Simulation summary

We ran DFT-r2SCAN on rock salt europium monoxide and found that its imaginary dielectric function ε_2 (interband only) at 3 eV is 2.4 and its imaginary dielectric function ε_2 (interband only) at 5 eV is 1.8.